Relaxed structures from a DFT study of interstitial Li at the perfect basal screw dislocation in AlN (P63mc)

They can include metastable forms and reference structures, such as a clean host or a free molecule. Learned potentials proposed many of the starting structures, and made any amorphous part.

The defect in the dipole's cell (Al288LiN288, charge +1), relaxed in r2SCAN:
577
Lattice="16.2484 -14.9327 1.5532 16.1962 14.9327 -1.5536 0 0 12.4276" pbc="T T T"
N 22.732 7.17 -0.656
Al 10.132 7.76 -0.597
Al 20.938 7.768 -0.481
N 20.943 9.665 -0.459
Al 11.938 10.234 -0.451
N 20.936 4.703 -0.374
Al 11.944 5.284 -0.384
N 11.93 7.185 -0.435
N 17.335 7.178 -0.368
Al 15.542 7.759 -0.363
N 15.546 9.654 -0.367
Al 17.342 10.248 -0.361
N 15.542 4.692 -0.279
Al 17.335 5.283 -0.293
N 17.34 12.145 -0.294
Al 15.559 12.732 -0.278
N 11.928 2.197 -0.161
Al 20.905 2.807 -0.228
N 17.319 2.199 -0.12
Al 15.53 2.793 -0.131
N 15.557 -0.293 0.12
Al 17.341 0.301 0.094
N 20.943 -0.305 0.181
Al 11.958 0.294 0.161
Al 22.697 0.326 0.24
N 3.772 2.2 0.181
Al 29.075 2.827 0.158
N 17.349 -2.782 0.291
Al 15.556 -2.191 0.267
N 25.408 2.167 0.333
N 11.962 -2.793 0.359
Al 20.95 -2.203 0.386
N 10.199 -0.303 0.353
Al 10.177 -2.189 0.504
Al 7.442 2.791 0.517
N 10.163 -5.267 0.625
Al 22.753 -4.677 0.626
N 22.749 -2.774 0.601
N 7.439 4.689 0.581
Al 25.448 5.28 0.605
N 26.386 -5.263 0.934
Al 6.539 -4.67 0.93
N 9.214 7.18 0.943
Al 23.645 7.768 0.872
N 6.526 -2.772 0.96
Al 26.365 -2.259 0.98
Al 23.661 2.792 1.03
N 23.666 4.682 0.972
Al 9.224 5.274 0.955
N 20.029 7.184 1.09
Al 12.842 7.763 1.124
N 12.849 9.667 1.112
Al 20.034 10.251 1.112
N 28.182 -2.787 1.208
Al 4.737 -2.199 1.17
N 26.453 -0.327 1.227
N 9.177 2.193 1.238
N 12.849 4.694 1.197
Al 20.026 5.292 1.179
N 14.636 7.181 1.195
Al 18.235 7.767 1.177
N 18.237 9.663 1.187
Al 14.662 10.217 1.193
Al 6.481 0.326 1.302
Al 28.233 0.372 1.298
N 18.236 4.695 1.268
Al 14.642 5.281 1.259
N 14.69 12.117 1.272
Al 18.237 12.735 1.271
N 4.72 -0.301 1.371
N 31.774 -0.303 1.43
N 14.627 2.2 1.44
N 20 2.198 1.369
Al 12.84 2.796 1.378
Al 18.217 2.797 1.41
Al 1.122 0.299 1.457
N 14.653 -12.738 1.663
Al 18.241 -12.135 1.695
N 12.873 -0.297 1.73
N 18.247 -0.295 1.674
Al 14.651 0.299 1.655
Al 20.025 0.309 1.684
N 28.162 2.217 1.701
N 18.253 -10.238 1.84
N 14.658 -2.784 1.836
Al 18.249 -2.194 1.836
Al 4.68 2.806 1.777
N 12.875 -10.229 1.91
Al 14.669 -9.641 1.85
Al 20.045 -9.641 1.927
N 14.658 -7.751 1.916
Al 18.25 -7.162 1.931
N 18.253 -5.267 1.922
Al 14.657 -4.679 1.917
N 20.043 -2.786 1.938
Al 12.866 -2.193 1.884
Al 9.222 0.278 1.899
N 6.435 2.18 1.936
Al 26.378 2.807 1.885
N 20.044 -7.747 2.017
Al 12.862 -7.161 1.986
N 12.865 -5.271 2
Al 20.047 -4.683 1.996
N 23.72 -0.293 1.953
N 9.239 -2.774 2.102
N 26.379 4.683 2.112
Al 6.501 5.269 2.123
N 9.243 -7.758 2.171
Al 23.665 -7.172 2.236
N 23.677 -5.263 2.206
Al 9.249 -4.673 2.194
Al 23.672 -2.19 2.169
N 7.457 -5.264 2.459
Al 25.467 -4.691 2.473
Al 7.457 -2.185 2.502
Al 22.73 5.274 2.537
N 22.732 7.171 2.451
Al 10.129 7.76 2.513
N 25.482 -2.771 2.565
N 10.156 4.69 2.555
Al 20.938 7.768 2.627
N 20.943 9.665 2.649
N 3.828 -2.785 2.724
N 7.501 -0.29 2.711
N 22.662 2.174 2.722
N 20.936 4.703 2.733
Al 11.943 5.284 2.723
N 11.928 7.187 2.67
N 17.335 7.178 2.74
Al 11.936 10.227 2.66
Al 29.188 -2.286 2.772
Li 27.295 -1.075 2.751
Al 25.372 0.324 2.773
Al 10.152 2.801 2.779
N 15.542 4.692 2.828
Al 17.335 5.283 2.815
Al 15.541 7.758 2.751
N 15.546 9.653 2.752
Al 17.341 10.247 2.752
N 17.339 12.145 2.82
N 29.059 -0.332 2.899
N 11.927 2.196 2.945
Al 20.903 2.808 2.881
Al 15.557 12.731 2.852
N 2.024 -0.299 2.984
Al 3.808 0.309 2.973
Al 30.865 0.286 2.997
N 17.319 2.199 2.987
Al 15.53 2.793 2.976
N 17.338 -12.738 3.224
Al 15.554 -12.141 3.237
N 15.557 -0.293 3.227
Al 17.341 0.301 3.202
N 20.937 -0.308 3.289
Al 11.958 0.293 3.267
N 3.771 2.199 3.287
Al 29.065 2.808 3.283
N 15.559 -10.246 3.39
Al 17.353 -9.647 3.401
N 17.349 -2.782 3.397
Al 15.556 -2.191 3.373
Al 22.682 0.326 3.356
N 25.404 2.181 3.435
N 20.953 -10.228 3.48
Al 11.969 -9.64 3.495
N 11.954 -7.75 3.548
N 17.349 -7.753 3.476
Al 15.557 -7.159 3.47
N 15.558 -5.267 3.472
Al 17.351 -4.677 3.466
N 11.963 -2.793 3.466
Al 20.946 -2.206 3.493
N 10.199 -0.303 3.46
Al 20.953 -7.168 3.588
N 20.96 -5.268 3.567
Al 11.96 -4.684 3.561
Al 10.177 -2.189 3.611
Al 7.441 2.79 3.623
Al 10.158 -7.161 3.708
N 10.163 -5.267 3.732
Al 22.75 -4.682 3.735
N 22.746 -2.778 3.708
N 7.438 4.688 3.688
Al 25.447 5.281 3.713
N 22.748 -7.763 3.762
Al 6.539 -4.67 4.038
Al 23.645 7.769 3.98
N 26.379 -5.261 4.051
N 6.526 -2.772 4.067
Al 23.655 2.794 4.148
N 23.665 4.684 4.08
Al 9.223 5.271 4.063
N 9.211 7.176 4.05
N 20.029 7.184 4.198
Al 12.84 7.761 4.233
N 12.841 9.659 4.217
Al 20.034 10.252 4.22
N 28.173 -2.792 4.282
Al 26.331 -2.311 4.26
Al 4.737 -2.199 4.278
N 26.43 -0.363 4.285
N 9.177 2.193 4.344
N 12.849 4.691 4.302
Al 20.026 5.292 4.287
N 14.634 7.177 4.303
Al 18.235 7.767 4.285
N 18.238 9.662 4.296
Al 14.64 10.241 4.301
Al 6.481 0.326 4.409
N 18.236 4.695 4.376
Al 14.641 5.279 4.367
N 14.633 12.14 4.374
Al 18.237 12.737 4.382
N 4.72 -0.302 4.478
N 31.771 -0.304 4.532
Al 28.195 0.314 4.538
N 14.627 2.199 4.547
N 19.999 2.198 4.476
Al 12.839 2.794 4.484
Al 18.217 2.797 4.517
Al 1.12 0.298 4.561
N 14.641 -12.75 4.771
Al 18.24 -12.136 4.802
N 12.873 -0.297 4.836
N 18.247 -0.296 4.782
Al 14.651 0.298 4.762
Al 20.024 0.308 4.794
N 28.145 2.192 4.821
N 18.252 -10.239 4.946
N 14.658 -2.784 4.943
Al 18.247 -2.194 4.943
Al 4.68 2.806 4.883
N 12.872 -10.241 5.022
Al 14.665 -9.645 4.958
Al 20.044 -9.643 5.034
N 14.656 -7.753 5.022
Al 18.249 -7.163 5.038
N 18.252 -5.268 5.029
Al 14.657 -4.678 5.024
N 20.04 -2.787 5.046
Al 12.866 -2.193 4.991
Al 9.222 0.277 5.006
N 6.435 2.179 5.043
Al 26.37 2.808 5.001
N 20.044 -7.749 5.124
Al 12.862 -7.161 5.094
N 12.865 -5.271 5.107
Al 20.045 -4.684 5.104
N 23.735 -0.302 5.058
N 9.239 -2.774 5.209
N 26.379 4.685 5.218
Al 6.5 5.267 5.232
N 9.243 -7.757 5.278
Al 23.658 -7.181 5.344
N 23.662 -5.278 5.315
Al 9.25 -4.673 5.301
Al 23.644 -2.197 5.287
N 7.457 -5.264 5.566
Al 25.45 -4.726 5.607
Al 7.457 -2.185 5.609
Al 22.73 5.275 5.645
N 22.732 7.171 5.558
Al 10.133 7.749 5.624
N 25.415 -2.821 5.734
N 10.156 4.687 5.662
Al 20.938 7.768 5.734
N 3.828 -2.785 5.832
N 7.501 -0.29 5.817
N 22.661 2.171 5.825
N 20.936 4.702 5.84
Al 11.945 5.279 5.831
N 11.932 7.177 5.778
N 17.332 7.179 5.846
N 20.943 9.665 5.756
Al 11.935 10.231 5.768
Al 29.092 -2.204 5.887
Al 25.445 0.267 5.871
Al 10.152 2.799 5.886
N 15.541 4.69 5.935
Al 17.333 5.284 5.922
Al 15.538 7.764 5.855
N 15.539 9.66 5.852
Al 17.335 10.25 5.856
N 17.328 12.147 5.923
Al 15.537 12.733 5.949
N 29.101 -0.308 6.04
Al 20.904 2.806 5.988
N 2.024 -0.297 6.089
Al 3.808 0.309 6.079
Al 30.883 0.293 6.113
N 11.928 2.195 6.052
N 17.319 2.199 6.094
Al 15.53 2.792 6.083
N 17.337 -12.739 6.33
Al 15.552 -12.143 6.343
N 15.557 -0.293 6.334
Al 17.34 0.301 6.309
N 20.945 -0.305 6.394
Al 11.958 0.293 6.374
N 3.771 2.199 6.394
Al 29.063 2.798 6.396
N 15.559 -10.247 6.494
Al 17.352 -9.648 6.507
N 17.348 -2.782 6.505
Al 15.555 -2.191 6.481
Al 22.703 0.323 6.464
N 25.404 2.176 6.532
N 20.952 -10.229 6.587
Al 11.969 -9.642 6.604
N 17.348 -7.754 6.583
Al 15.556 -7.161 6.577
N 15.557 -5.269 6.578
Al 17.35 -4.678 6.574
N 11.963 -2.793 6.573
Al 20.939 -2.202 6.603
N 10.199 -0.304 6.566
N 11.954 -7.751 6.655
Al 20.951 -7.17 6.696
N 20.955 -5.271 6.676
Al 11.96 -4.684 6.668
Al 10.177 -2.189 6.718
Al 7.441 2.789 6.73
Al 10.158 -7.162 6.816
N 10.164 -5.267 6.839
Al 22.743 -4.682 6.845
N 22.726 -2.78 6.821
N 7.437 4.685 6.795
Al 25.448 5.278 6.821
N 22.746 -7.765 6.873
Al 6.539 -4.67 7.145
Al 23.646 7.768 7.087
N 26.388 -5.285 7.159
N 6.527 -2.772 7.174
Al 23.662 2.789 7.247
N 23.665 4.682 7.185
Al 9.222 5.267 7.17
N 9.211 7.168 7.158
Al 26.396 -2.205 7.294
N 20.028 7.184 7.304
Al 12.841 7.76 7.339
N 12.843 9.655 7.326
Al 20.032 10.252 7.326
N 28.182 -2.805 7.407
Al 4.737 -2.199 7.385
N 26.425 -0.319 7.412
N 12.85 4.69 7.411
Al 20.026 5.291 7.393
N 14.635 7.177 7.409
Al 18.234 7.768 7.391
N 18.236 9.663 7.4
Al 14.639 10.243 7.407
Al 6.482 0.325 7.516
N 9.178 2.192 7.451
N 18.235 4.695 7.482
Al 14.642 5.279 7.473
N 14.635 12.14 7.485
Al 18.232 12.736 7.485
N 4.72 -0.302 7.584
N 31.783 -0.302 7.644
Al 28.183 0.287 7.61
N 19.999 2.198 7.583
Al 12.84 2.794 7.592
Al 18.217 2.797 7.624
Al 1.125 0.298 7.67
N 14.628 2.198 7.654
N 14.649 -12.742 7.879
Al 18.24 -12.137 7.908
N 12.873 -0.298 7.943
N 18.248 -0.295 7.888
Al 14.651 0.298 7.87
Al 20.028 0.309 7.899
N 28.148 2.185 7.93
Al 4.681 2.806 7.99
N 12.871 -10.246 8.128
N 18.252 -10.239 8.053
Al 14.664 -9.649 8.065
Al 20.044 -9.643 8.141
N 14.655 -7.756 8.129
Al 18.248 -7.163 8.145
N 18.25 -5.268 8.136
Al 14.657 -4.679 8.131
N 14.658 -2.785 8.051
Al 12.866 -2.193 8.098
Al 18.245 -2.194 8.051
Al 9.223 0.277 8.113
Al 26.374 2.797 8.101
N 20.043 -7.75 8.232
Al 12.862 -7.162 8.202
N 12.864 -5.272 8.214
Al 20.043 -4.683 8.211
N 20.035 -2.787 8.155
N 23.728 -0.302 8.165
N 6.435 2.178 8.15
N 9.239 -2.774 8.316
N 26.378 4.68 8.325
Al 6.502 5.269 8.337
N 9.243 -7.759 8.385
N 23.673 -5.27 8.418
Al 9.25 -4.674 8.408
Al 23.669 -2.197 8.378
Al 23.665 -7.176 8.45
N 7.457 -5.264 8.673
Al 25.466 -4.692 8.69
Al 7.458 -2.186 8.716
Al 22.73 5.273 8.75
N 22.732 7.17 8.665
Al 10.133 7.753 8.724
N 25.455 -2.788 8.787
N 10.157 4.687 8.77
Al 20.938 7.768 8.84
N 3.825 -2.785 8.938
N 7.502 -0.291 8.925
N 22.661 2.172 8.93
N 20.935 4.702 8.946
Al 11.945 5.28 8.937
N 11.931 7.178 8.885
N 20.943 9.665 8.862
Al 11.936 10.234 8.871
Al 29.094 -2.207 8.991
Al 25.441 0.271 8.98
Al 10.153 2.799 8.993
N 15.542 4.69 9.042
Al 17.333 5.284 9.028
N 17.332 7.179 8.953
Al 15.538 7.764 8.96
N 15.539 9.66 8.959
Al 17.336 10.25 8.962
N 17.329 12.146 9.03
N 29.099 -0.31 9.136
Al 20.904 2.806 9.094
Al 15.54 12.733 9.052
N 2.029 -0.298 9.197
Al 3.811 0.309 9.186
Al 30.88 0.292 9.214
N 11.928 2.195 9.16
N 17.319 2.199 9.201
Al 15.53 2.792 9.19
N 17.34 -12.737 9.438
N 15.557 -0.293 9.441
Al 17.341 0.301 9.416
Al 15.555 -12.141 9.451
N 20.944 -0.305 9.502
Al 11.958 0.293 9.481
N 3.773 2.2 9.501
Al 29.063 2.796 9.495
N 15.56 -10.245 9.602
Al 17.353 -9.647 9.614
N 17.348 -2.782 9.613
Al 15.555 -2.191 9.588
Al 22.701 0.323 9.565
N 25.402 2.179 9.644
N 20.953 -10.228 9.694
Al 11.968 -9.646 9.71
N 17.349 -7.753 9.69
Al 15.556 -7.162 9.683
N 15.557 -5.269 9.685
Al 17.349 -4.678 9.681
N 11.963 -2.793 9.68
Al 20.946 -2.203 9.705
N 10.199 -0.303 9.674
N 11.954 -7.753 9.762
Al 20.953 -7.169 9.801
N 20.959 -5.269 9.78
Al 11.96 -4.684 9.775
Al 10.177 -2.189 9.825
Al 7.442 2.791 9.838
Al 10.159 -7.164 9.923
N 10.163 -5.268 9.946
Al 22.749 -4.68 9.945
N 22.738 -2.779 9.917
N 7.438 4.689 9.902
Al 25.448 5.275 9.926
N 22.748 -7.763 9.978
Al 23.646 7.767 10.193
N 26.388 -5.279 10.254
Al 6.539 -4.67 10.251
N 6.526 -2.772 10.28
Al 23.662 2.79 10.348
N 23.664 4.682 10.292
Al 9.224 5.272 10.276
N 9.213 7.176 10.264
Al 26.399 -2.202 10.364
N 20.029 7.183 10.411
Al 12.841 7.761 10.444
N 12.843 9.659 10.434
Al 20.034 10.251 10.432
N 28.184 -2.802 10.52
Al 4.737 -2.199 10.49
N 26.426 -0.316 10.53
N 12.849 4.691 10.518
Al 20.026 5.291 10.5
N 14.635 7.177 10.514
Al 18.235 7.767 10.497
N 18.238 9.662 10.506
Al 14.641 10.242 10.512
Al 6.482 0.326 10.623
N 9.178 2.193 10.559
N 18.236 4.695 10.589
Al 14.642 5.279 10.579
N 14.636 12.141 10.594
Al 18.237 12.737 10.588
N 4.721 -0.301 10.692
N 31.788 -0.302 10.746
Al 28.186 0.29 10.691
N 20 2.198 10.69
Al 12.84 2.795 10.699
Al 18.217 2.797 10.73
Al 1.128 0.299 10.774
N 14.628 2.199 10.761
N 14.651 -12.741 10.987
Al 18.242 -12.135 11.015
N 18.248 -0.295 10.995
Al 14.651 0.298 10.976
Al 20.027 0.308 11.005
N 28.151 2.188 11.038
N 12.873 -0.297 11.051
Al 4.681 2.807 11.097
N 12.872 -10.246 11.235
N 18.254 -10.237 11.16
Al 14.664 -9.648 11.171
Al 20.045 -9.641 11.248
N 14.655 -7.754 11.236
N 18.253 -5.267 11.242
Al 14.657 -4.678 11.238
N 14.658 -2.784 11.158
Al 12.866 -2.193 11.205
Al 18.249 -2.194 11.157
Al 9.223 0.277 11.22
Al 26.375 2.796 11.207
N 20.045 -7.748 11.338
Al 12.862 -7.161 11.307
Al 18.25 -7.162 11.252
N 12.865 -5.271 11.321
Al 20.047 -4.682 11.317
N 20.042 -2.786 11.26
N 23.732 -0.301 11.277
N 6.435 2.18 11.257
N 9.239 -2.774 11.423
N 26.378 4.678 11.434
Al 6.502 5.27 11.445
N 9.243 -7.761 11.492
N 23.67 -5.271 11.524
Al 9.249 -4.673 11.515
Al 23.662 -2.194 11.476
Al 23.663 -7.176 11.556
N 7.457 -5.265 11.78
Al 25.462 -4.705 11.781
Al 7.457 -2.185 11.822
N 25.446 -2.799 11.858
N 10.157 4.69 11.877
Al 22.73 5.273 11.856
N 3.828 -2.785 12.043
N 7.502 -0.29 12.032
N 22.663 2.174 12.038
Al 29.097 -2.2 12.092
Al 25.447 0.269 12.09
Al 10.152 2.801 12.1
N 29.114 -0.302 12.217
N 2.025 -0.297 12.305
Al 3.809 0.31 12.294
Al 30.894 0.297 12.309
N 17.342 -12.736 12.544
Al 15.559 -12.138 12.554
N 15.562 -10.243 12.709
Al 17.355 -9.646 12.72
N 20.954 -10.227 12.801
Al 11.966 -9.639 12.812
N 17.35 -7.752 12.797
Al 15.557 -7.16 12.789
N 15.558 -5.267 12.792
Al 17.351 -4.677 12.787
N 11.953 -7.749 12.867
Al 20.954 -7.167 12.909
N 20.962 -5.267 12.888
Al 11.96 -4.684 12.881
Al 10.158 -7.162 13.028
N 22.75 -7.761 13.086
